Crystal  Symmetry  System  Method  Remark  Substitution energy E_sub [eV]
Cd₃Hg₃S₂Te₄  Pm, No. 6  Cl_Te (site 2 of 4), 1 in 8  DFT-HSE06  doubtful: it includes the strain energy of another functional's geometry  -0.1